formula; case; theory; remark; result
a-Hf0.5Zr0.5O2/a-SiO2 stack; "interstitial H (charge +2; spin moment 1 μB; 5.0 Å into the amorphous Hf0.5Zr0.5O2 from the interface; nearest its centre are H at 0.0 Å, O at 1.0 Å and O at 2.1 Å) in a stack"; PBEsol on HSE06 geometries; "atoms' shifts narrowly missed their lab check; one small model of the interface"; "change in initial-state O 1s binding energy caused by the defect at one atom 2.8 Å from its centre 1.48 eV; change in initial-state O 1s binding energy caused by the defect at one atom 3.0 Å from its centre 0.39 eV; defect-induced ΔEB(O 1s) (initial state, one atom 3.1 Å from the defect center, 3rd highest of 3 distinct values there) 0.23 eV; initial-state ΔBE(O 1s) due to the defect (single atom, 2nd highest ΔBE of 3 site types 3.1 Å from defect center) 0.29 eV; defect-induced O 1s core-level binding energy shift (initial-state approximation, single atom at 3.1 Å from the defect centre, highest-valued of 3 groups there) 0.36 eV; change in initial-state Zr 3d binding energy caused by the defect at one atom 3.1 Å from its centre 0.51 eV"
a-SiO2-coated a-InGaZnO4 (model structure 2); "O vacancy with 2 N in place of 2 O beside it (charge +5; spin moment 1 μB; 4.0 Å into the amorphous InGaZnO4 from the interface; nearest its centre are N at 1.0 Å, N at 1.0 Å and O at 2.6 Å) in a stack"; PBEsol on HSE06 geometries; "atoms' shifts narrowly missed their lab check; one small model of the interface; includes a wider rearrangement of the stack; an unsure alignment; atoms move off their sites; the defect has rebonded away from its first site"; "change in initial-state O 1s binding energy caused by the defect at one atom 3.9 Å from its centre 0.35 eV; defect-induced O 1s BE shift without final-state effects (mean of 2 atoms 4.0 Å from the defect center) 0.68 eV; change in initial-state Ga 2p binding energy caused by the defect at one atom 4.0 Å from its centre 0.74 eV; change in initial-state Ga 2p binding energy caused by the defect at one atom 4.1 Å from its centre 0.92 eV; change in initial-state O 1s binding energy caused by the defect at one atom 4.2 Å from its centre 1.40 eV; change in initial-state Zn 2p binding energy caused by the defect at one atom 4.5 Å from its centre 1.13 eV"
SiO2 on strain-relaxed Si0.25Ge0.75(001); "Ge dangling bond (backed by two Ge and one Si) (charge -1; 0.3 Å into the Si0.25Ge0.75 from the interface; nearest its centre are Ge at 0.0 Å, Si at 2.4 Å and Ge at 2.5 Å) in a stack"; PBEsol on HSE06 geometries; "atoms' shifts narrowly missed their lab check; one small model of the interface; the alloy is an ordered stand-in"; "change in initial-state O 1s binding energy caused by the defect at one atom 3.4 Å from its centre -0.58 eV; change in initial-state O 1s binding energy caused by the defect at one atom 3.5 Å from its centre -0.58 eV; defect-induced Ge 2p BE shift without final-state effects (mean of 2 atoms 3.8 Å from the defect center) -0.32 eV; defect-induced O 1s BE shift without final-state effects (mean of 2 atoms 3.8 Å from the defect center) -0.28 eV; change in initial-state Si 2p binding energy caused by the defect at one atom 3.9 Å from its centre -0.39 eV; change in initial-state Si 2p binding energy caused by the defect at one atom 4.0 Å from its centre -0.33 eV"
Hf0.5Zr0.5O2/SiO2 (IL)/Si(001); "O vacancy (charge 0; 0.1 Å into the amorphous SiO2 from the SiO2/Hf0.5Zr0.5O2 interface nearest the channel's lower face; nearest its centre are Hf at 1.9 Å, Zr at 2.0 Å and O at 2.3 Å) in a stack"; PBEsol on HSE06 geometries; "atoms' shifts narrowly missed their lab check; one small model of the interface"; "initial-state O 1s BE shift due to the defect for the atom with the higher of 2 distinct values 2.8 Å from its center 0.12 eV; initial-state contribution to the defect-induced O 1s binding-energy shift ΔEB of an individual atom 3.0 Å from the defect center (algebraically lower of 2 distinct shifts at that distance) -0.04 eV; initial-state O 1s BE shift due to the defect for the atom with the higher of 2 distinct values 3.0 Å from its center 0.04 eV; initial-state contribution to the defect-induced O 1s binding-energy shift ΔEB of an individual atom 3.1 Å from the defect center (algebraically lower of 2 distinct shifts at that distance) -0.01 eV; initial-state O 1s BE shift due to the defect for the atom with the higher of 2 distinct values 3.1 Å from its center 0.08 eV; change in initial-state Si 2p binding energy caused by the defect at one atom 3.3 Å from its centre -0.03 eV"
a-Al2O3/a-InGaZn4O7 stack; "interstitial O (charge -2; 2.2 Å into the amorphous InGaZn4O7 from the interface; nearest its centre are O at 0.0 Å, In at 2.1 Å and In at 2.1 Å) in a stack"; PBEsol on HSE06 geometries; "atoms' shifts narrowly missed their lab check; one small model of the interface; includes a wider rearrangement of the stack"; "change in initial-state O 1s binding energy caused by the defect at one atom 3.2 Å from its centre -0.27 eV; change in initial-state O 1s binding energy caused by the defect at one atom 3.3 Å from its centre -0.70 eV; change in initial-state O 1s binding energy caused by the defect at one atom 3.4 Å from its centre -1.03 eV; change in initial-state O 1s binding energy caused by the defect at one atom 3.8 Å from its centre -0.32 eV"
amorphous Al2O3 on amorphous SiO2; "O vacancy (charge 0; 3.1 Å into the amorphous SiO2 from the interface; nearest its centre are Si at 1.3 Å, Si at 1.4 Å and O at 2.3 Å) in a stack"; PBEsol on HSE06 geometries; "atoms' shifts narrowly missed their lab check; one small model of the interface"; "change in initial-state O 1s binding energy caused by the defect at one atom 2.7 Å from its centre -0.08 eV; change in initial-state Si 2p binding energy caused by the defect at one atom 3.2 Å from its centre 0.01 eV; change in initial-state O 1s binding energy caused by the defect at one atom 3.4 Å from its centre -0.04 eV; change in initial-state O 1s binding energy caused by the defect at one atom 3.5 Å from its centre 0.07 eV; change in initial-state O 1s binding energy caused by the defect at one atom 3.6 Å from its centre -0.07 eV; defect-induced Al 2p BE shift without final-state effects (mean of 2 atoms 3.8 Å from the defect center) 0.01 eV"
orthorhombic Hf0.5Zr0.5O2 between W(001) electrodes; "O vacancy (2.0 Å into the orthorhombic Hf0.5Zr0.5O2 from the electrode's outer plane that the polarization points towards; nearest its centre are W at 2.0 Å, O at 2.1 Å and Hf at 2.2 Å) in a stack"; PBEsol on r²SCAN geometries; "atoms' shifts narrowly missed their lab check; one small model of the interface"; "change in initial-state O 1s binding energy caused by the defect at one atom 3.2 Å from its centre -0.12 eV; change in initial-state O 1s binding energy caused by the defect at one atom 3.3 Å from its centre -0.41 eV; defect-induced Zr 3d BE shift without final-state effects (mean of 2 atoms 3.4 Å from the defect center) 0.06 eV; change in initial-state O 1s binding energy caused by the defect at one atom 3.4 Å from its centre -0.06 eV; change in initial-state W 4f binding energy caused by the defect at one atom 3.5 Å from its centre 0.01 eV; change in initial-state W 4f binding energy caused by the defect at one atom 3.6 Å from its centre -0.06 eV"
amorphous HfO2 on amorphous InGa3Zn2O8; "O vacancy (charge +2; 1.1 Å into the amorphous HfO2 from the interface; nearest its centre are O at 1.6 Å, Hf at 2.0 Å and O at 2.0 Å) in a stack"; PBEsol on HSE06 geometries; "atoms' shifts narrowly missed their lab check; one small model of the interface; includes a wider rearrangement of the stack"; "change in initial-state O 1s binding energy caused by the defect at one atom 3.0 Å from its centre 0.32 eV; initial-state contribution to the defect-induced Hf 4f binding-energy shift ΔEB of an individual atom 3.0 Å from the defect center (algebraically lower of 2 distinct shifts at that distance) 0.07 eV; initial-state Hf 4f BE shift due to the defect for the atom with the higher of 2 distinct values 3.0 Å from its center 0.49 eV; change in initial-state Ga 2p binding energy caused by the defect at one atom 3.3 Å from its centre 0.39 eV; change in initial-state O 1s binding energy caused by the defect at one atom 3.3 Å from its centre -0.14 eV; change in initial-state O 1s binding energy caused by the defect at one atom 3.4 Å from its centre 0.13 eV"
Al2O3/GaN(0001); "N vacancy (charge +1; 1.5 Å into the GaN from the interface at the Ga face (0001) of GaN; nearest its centre are O at 0.1 Å, Ga at 2.0 Å and Ga at 2.0 Å) in a stack"; PBEsol on HSE06 geometries; "atoms' shifts narrowly missed their lab check; one small model of the interface; the glass has partly ordered; includes a wider rearrangement of the stack; atoms move off their sites"; "change in initial-state O 1s binding energy caused by the defect at one atom 0.1 Å from its centre 1.50 eV; initial-state contribution to the defect-induced Ga 2p binding-energy shift ΔEB of an individual atom 2.0 Å from the defect center (algebraically lower of 2 distinct shifts at that distance) 0.42 eV; initial-state Ga 2p BE shift due to the defect for the atom with the higher of 2 distinct values 2.0 Å from its center 0.52 eV; defect-induced Ga 2p BE shift without final-state effects (mean of 2 atoms 2.1 Å from the defect center) 0.44 eV; change in initial-state O 1s binding energy caused by the defect at one atom 3.1 Å from its centre 0.08 eV; initial-state contribution to the defect-induced N 1s binding-energy shift ΔEB of an individual atom 3.1 Å from the defect center (algebraically lower of 2 distinct shifts at that distance) 0.15 eV"
Al2O3 (amorphous) on MoS2 (monolayer); "O dangling bond (backed by two Al) with F in place of the O (charge 0; 2.0 Å into the amorphous Al2O3 from the interface; nearest its centre are F at 0.0 Å, Al at 1.8 Å and Al at 2.0 Å) in a stack"; PBEsol on HSE06+D3(BJ) geometries; "atoms' shifts narrowly missed their lab check; one small model of the interface"; "change in initial-state O 1s binding energy caused by the defect at one atom 3.1 Å from its centre 0.10 eV; change in initial-state Al 2p binding energy caused by the defect at one atom 3.2 Å from its centre 0.01 eV; initial-state contribution to the defect-induced O 1s binding-energy shift ΔEB of an individual atom 3.3 Å from the defect center (algebraically lower of 2 distinct shifts at that distance) -0.06 eV; initial-state O 1s BE shift due to the defect for the atom with the higher of 2 distinct values 3.3 Å from its center 0.07 eV; change in initial-state Al 2p binding energy caused by the defect at one atom 3.3 Å from its centre 0.06 eV; change in initial-state Al 2p binding energy caused by the defect at one atom 3.5 Å from its centre 0.03 eV"
HfO2 (amorphous) on WSe2 (monolayer); "interstitial H (charge -1; 1.2 Å into the amorphous HfO2 from the interface; nearest its centre are H at 0.0 Å, Hf at 1.9 Å and O at 2.6 Å) in a stack"; PBEsol on HSE06+D3(BJ) geometries; "atoms' shifts narrowly missed their lab check; one small model of the interface"; change in initial-state O 1s binding energy caused by the defect at one atom 4.1 Å from its centre -0.47 eV
TiN(001)/amorphous SiO2/TiN(001) with an excess of 1.7 O atoms nm⁻²; "N on O's site (1.9 Å into the amorphous SiO2 from the electrode's outer plane; nearest its centre are N at 0.0 Å, Si at 1.6 Å and Si at 1.7 Å) in a stack"; PBEsol on r²SCAN geometries; "atoms' shifts narrowly missed their lab check; one small model of the interface"; "initial-state contribution to the defect-induced O 1s binding-energy shift ΔEB of an individual atom 2.8 Å from the defect center (algebraically lower of 2 distinct shifts at that distance) -0.36 eV; initial-state O 1s BE shift due to the defect for the atom with the higher of 2 distinct values 2.8 Å from its center -0.27 eV; change in initial-state N 1s binding energy caused by the defect at one atom 2.8 Å from its centre -0.09 eV; defect-induced O 1s BE shift without final-state effects (mean of 2 atoms 3.0 Å from the defect center) -0.18 eV; defect-induced N 1s BE shift without final-state effects (mean of 2 atoms 3.0 Å from the defect center) -0.07 eV; change in initial-state Si 2p binding energy caused by the defect at one atom 3.0 Å from its centre -0.11 eV"
SiO2/4H-SiC stack with (0001) and (000-1) interfaces; "C dangling bond (backed by three Si, a C adatom over a second-layer C) with N in place of the C (charge 0; 0.3 Å into the amorphous SiO2 from the interface at the Si face (0001) of 4H-SiC; nearest its centre are N at 0.0 Å, Si at 1.8 Å and Si at 1.8 Å) in a stack"; PBEsol on HSE06 geometries; "atoms' shifts narrowly missed their lab check; one small model of the interface; atoms move off their sites"; "initial-state O 1s BE shift due to the defect for the atom with the higher of 2 distinct values 3.5 Å from its center -0.07 eV; change in initial-state Si 2p binding energy caused by the defect at one atom 3.6 Å from its centre 0.56 eV; initial-state contribution to the defect-induced O 1s binding-energy shift ΔEB of an individual atom 3.7 Å from the defect center (algebraically lower of 2 distinct shifts at that distance) -0.24 eV; initial-state O 1s BE shift due to the defect for the atom with the higher of 2 distinct values 3.7 Å from its center -0.17 eV; initial-state contribution to the defect-induced C 1s binding-energy shift ΔEB of an individual atom 3.7 Å from the defect center (algebraically lower of 2 distinct shifts at that distance) 0.04 eV; initial-state C 1s BE shift due to the defect for the atom with the higher of 2 distinct values 3.7 Å from its center 0.10 eV"
a-ZrO2/a-Al2O3 stack; "O vacancy (charge +2; 0.1 Å into the amorphous Al2O3 from the interface; nearest its centre are O at 0.3 Å, Al at 1.8 Å and Zr at 2.2 Å) in a stack"; PBEsol on HSE06 geometries; "atoms' shifts narrowly missed their lab check; one small model of the interface; includes a wider rearrangement of the stack; atoms move off their sites; the defect has rebonded away from its first site"; "change in initial-state O 1s binding energy caused by the defect at one atom 3.4 Å from its centre 0.50 eV; change in initial-state O 1s binding energy caused by the defect at one atom 3.5 Å from its centre 0.21 eV; change in initial-state Al 2p binding energy caused by the defect at one atom 3.5 Å from its centre 0.20 eV; change in initial-state Al 2p binding energy caused by the defect at one atom 3.6 Å from its centre 0.24 eV"
TiN(111)/orthorhombic Hf0.5Zr0.5O2/TiN(111) stack with 5.6 additional O atoms per nm²; "N on O's site (4.0 Å into the orthorhombic Hf0.5Zr0.5O2 from the electrode's outer plane that the polarization points towards; nearest its centre are N at 0.0 Å, Hf at 2.0 Å and Zr at 2.1 Å) in a stack"; PBEsol on r²SCAN geometries; "atoms' shifts narrowly missed their lab check; one small model of the interface; the oxide has a head-to-head domain wall"; "change in initial-state O 1s binding energy caused by the defect at one atom 3.4 Å from its centre -0.04 eV; change in initial-state O 1s binding energy caused by the defect at one atom 3.5 Å from its centre -0.13 eV; change in initial-state O 1s binding energy caused by the defect at one atom 3.6 Å from its centre -0.15 eV"
amorphous Al2O3 on amorphous InGaZnO4; "W on Ga's site with added F (charge +2; at the interface; nearest its centre are O at 1.7 Å, F at 1.7 Å and W at 1.7 Å) in a stack"; PBEsol on HSE06 geometries; "atoms' shifts narrowly missed their lab check; one small model of the interface; includes a wider rearrangement of the stack; atoms move off their sites"; "change in initial-state O 1s binding energy caused by the defect at one atom 1.7 Å from its centre 1.25 eV; change in initial-state O 1s binding energy caused by the defect at one atom 2.0 Å from its centre 0.79 eV; change in initial-state O 1s binding energy caused by the defect at one atom 2.5 Å from its centre 1.27 eV; change in initial-state O 1s binding energy caused by the defect at one atom 2.8 Å from its centre 0.45 eV; change in initial-state Al 2p binding energy caused by the defect at one atom 2.9 Å from its centre 0.52 eV; change in initial-state O 1s binding energy caused by the defect at one atom 3.1 Å from its centre 0.61 eV"
HfO2 (amorphous) on WS2 (monolayer); "O vacancy (charge 0; 6.2 Å into the amorphous HfO2 from the interface; nearest its centre are Hf at 2.1 Å, Hf at 2.1 Å and O at 2.4 Å) in a stack"; PBEsol on HSE06+D3(BJ) geometries; "atoms' shifts narrowly missed their lab check; one small model of the interface"; "defect-induced ΔEB(O 1s) (initial state, one atom 3.7 Å from the defect center, 3rd highest of 3 distinct values there) -0.07 eV; initial-state ΔBE(O 1s) due to the defect (single atom, 2nd highest ΔBE of 3 site types 3.7 Å from defect center) 0.00 eV; defect-induced O 1s core-level binding energy shift (initial-state approximation, single atom at 3.7 Å from the defect centre, highest-valued of 3 groups there) 0.12 eV"
a-ZrO2/a-SiO2 stack; "O vacancy (charge 0; 0.3 Å into the amorphous ZrO2 from the interface; nearest its centre are Si at 1.4 Å, Zr at 2.0 Å and O at 2.5 Å) in a stack"; PBEsol on HSE06 geometries; "atoms' shifts narrowly missed their lab check; one small model of the interface"; "change in initial-state O 1s binding energy caused by the defect at one atom 3.4 Å from its centre 0.02 eV; change in initial-state Zr 3d binding energy caused by the defect at one atom 3.5 Å from its centre -0.08 eV; change in initial-state O 1s binding energy caused by the defect at one atom 3.5 Å from its centre -0.02 eV; change in initial-state O 1s binding energy caused by the defect at one atom 3.6 Å from its centre -0.18 eV; change in initial-state Si 2p binding energy caused by the defect at one atom 3.7 Å from its centre -0.23 eV"
HfO2 (amorphous) on MoS2 (monolayer); "O vacancy (charge +2; 5.1 Å into the amorphous HfO2 from the interface; nearest its centre are O at 1.9 Å, O at 2.0 Å and Hf at 2.2 Å) in a stack"; PBEsol on HSE06+D3(BJ) geometries; "atoms' shifts narrowly missed their lab check; one small model of the interface; includes a wider rearrangement of the stack"; "initial-state O 1s BE shift due to the defect for the atom with the higher of 2 distinct values 2.4 Å from its center 0.82 eV; initial-state contribution to the defect-induced Hf 4f binding-energy shift ΔEB of an individual atom 2.5 Å from the defect center (algebraically lower of 2 distinct shifts at that distance) 0.22 eV; initial-state Hf 4f BE shift due to the defect for the atom with the higher of 2 distinct values 2.5 Å from its center 0.56 eV; change in initial-state O 1s binding energy caused by the defect at one atom 2.7 Å from its centre 0.26 eV; change in initial-state O 1s binding energy caused by the defect at one atom 2.9 Å from its centre 0.09 eV; change in initial-state O 1s binding energy caused by the defect at one atom 3.3 Å from its centre 0.17 eV"
a-HfO2/a-SiO2 stack; "interstitial H (charge +1; 0.9 Å into the amorphous SiO2 from the interface; nearest its centre are H at 0.0 Å, O at 1.0 Å and O at 1.7 Å) in a stack"; PBEsol on HSE06 geometries; "atoms' shifts narrowly missed their lab check; one small model of the interface"; "change in initial-state O 1s binding energy caused by the defect at one atom 1.0 Å from its centre 2.15 eV; change in initial-state O 1s binding energy caused by the defect at one atom 1.7 Å from its centre 0.88 eV; change in initial-state Si 2p binding energy caused by the defect at one atom 2.2 Å from its centre 0.93 eV; change in initial-state Si 2p binding energy caused by the defect at one atom 2.6 Å from its centre 0.37 eV; change in initial-state O 1s binding energy caused by the defect at one atom 2.8 Å from its centre 0.27 eV; initial-state contribution to the defect-induced O 1s binding-energy shift ΔEB of an individual atom 2.9 Å from the defect center (algebraically lower of 2 distinct shifts at that distance) 0.32 eV"
amorphous Al2O3 on the (-201) surface of β-Ga2O3; "O vacancy (charge +2; 1.0 Å into the amorphous Al2O3 from the interface; nearest its centre are O at 2.1 Å, Al at 2.2 Å and Al at 2.2 Å) in a stack"; PBEsol on HSE06 geometries; "atoms' shifts narrowly missed their lab check; one small model of the interface; the glass has partly ordered"; "change in initial-state O 1s binding energy caused by the defect at one atom 3.2 Å from its centre 0.55 eV; change in initial-state O 1s binding energy caused by the defect at one atom 3.4 Å from its centre 0.82 eV; change in initial-state O 1s binding energy caused by the defect at one atom 3.5 Å from its centre 0.72 eV; change in initial-state Ga 2p binding energy caused by the defect at one atom 3.5 Å from its centre 0.81 eV; change in initial-state Ga 2p binding energy caused by the defect at one atom 3.6 Å from its centre 0.52 eV"
a-HfO2/a-In3GaZn2O8 stack; "N on O's site with added H (charge 0; 0.9 Å into the amorphous In3GaZn2O8 from the interface; nearest its centre are H at 0.5 Å, N at 0.5 Å and Ga at 2.0 Å) in a stack"; PBEsol on HSE06 geometries; "atoms' shifts narrowly missed their lab check; one small model of the interface"; "change in initial-state O 1s binding energy caused by the defect at one atom 3.0 Å from its centre -0.07 eV; change in initial-state O 1s binding energy caused by the defect at one atom 3.1 Å from its centre 0.01 eV; change in initial-state Hf 4f binding energy caused by the defect at one atom 3.2 Å from its centre -0.01 eV; change in initial-state O 1s binding energy caused by the defect at one atom 3.3 Å from its centre -0.01 eV; defect-induced O 1s BE shift without final-state effects (mean of 2 atoms 3.4 Å from the defect center) -0.01 eV; change in initial-state In 3d binding energy caused by the defect at one atom 3.4 Å from its centre 0.02 eV"
MIM structure with a monoclinic ZrO2(010) dielectric, TiN(001) electrodes and 5.5 × 10¹⁴ cm⁻² of excess O; "Mg on Zr's site (3.2 Å into the monoclinic ZrO2(010) from the electrode's outer plane; nearest its centre are Mg at 0.0 Å, O at 2.0 Å and O at 2.0 Å) in a stack"; PBEsol on r²SCAN geometries; "atoms' shifts narrowly missed their lab check; one small model of the interface; includes a wider rearrangement of the stack"; "initial-state contribution to the defect-induced O 1s binding-energy shift ΔEB of an individual atom 2.0 Å from the defect center (algebraically lower of 2 distinct shifts at that distance) -0.37 eV; initial-state O 1s BE shift due to the defect for the atom with the higher of 2 distinct values 2.0 Å from its center -0.17 eV; defect-induced O 1s BE shift without final-state effects (mean of 2 atoms 2.1 Å from the defect center) -0.33 eV; change in initial-state O 1s binding energy caused by the defect at one atom 2.2 Å from its centre -0.21 eV; change in initial-state O 1s binding energy caused by the defect at one atom 2.7 Å from its centre 0.01 eV; change in initial-state O 1s binding energy caused by the defect at one atom 2.8 Å from its centre 0.10 eV"
HfO2/SiO2 on Si0.75Ge0.25(001) strained to Si; "interstitial H (charge +1; 1.4 Å into the amorphous SiO2 from the Si0.75Ge0.25/SiO2 interface at the channel's lower face; nearest its centre are H at 0.0 Å, Si at 1.5 Å and H at 2.4 Å) in a stack"; PBEsol on HSE06 geometries; "atoms' shifts narrowly missed their lab check; one small model of the interface; the alloy is an ordered stand-in; not converged with the cell's size"; "initial-state O 1s BE shift due to the defect for the atom with the higher of 2 distinct values 3.8 Å from its center 0.14 eV; change in initial-state Si 2p binding energy caused by the defect at one atom 3.9 Å from its centre -0.04 eV; change in initial-state Si 2p binding energy caused by the defect at one atom 4.0 Å from its centre 0.04 eV"
SiO2/GaN(1-100); "O vacancy (charge +2; 4.3 Å into the amorphous SiO2 from the interface; nearest its centre are O at 2.3 Å, O at 2.6 Å and O at 2.6 Å) in a stack"; PBEsol on HSE06 geometries; "atoms' shifts narrowly missed their lab check; one small model of the interface"; "change in initial-state O 1s binding energy caused by the defect at one atom 2.3 Å from its centre 1.38 eV; initial-state contribution to the defect-induced O 1s binding-energy shift ΔEB of an individual atom 2.6 Å from the defect center (algebraically lower of 2 distinct shifts at that distance) 1.56 eV; initial-state O 1s BE shift due to the defect for the atom with the higher of 2 distinct values 2.6 Å from its center 1.88 eV; initial-state contribution to the defect-induced Si 2p binding-energy shift ΔEB of an individual atom 2.7 Å from the defect center (algebraically lower of 2 distinct shifts at that distance) 1.67 eV; initial-state Si 2p BE shift due to the defect for the atom with the higher of 2 distinct values 2.7 Å from its center 2.25 eV; change in initial-state O 1s binding energy caused by the defect at one atom 2.8 Å from its centre 1.83 eV"
amorphous HfO2 on amorphous In2O3; "O vacancy with added F (charge +1; 2.3 Å into the amorphous HfO2 from the interface; nearest its centre are F at 0.0 Å, In at 2.2 Å and Hf at 2.3 Å) in a stack"; PBEsol on HSE06 geometries; "atoms' shifts narrowly missed their lab check; one small model of the interface"; initial-state O 1s BE shift due to the defect for the atom with the higher of 2 distinct values 3.8 Å from its center 0.18 eV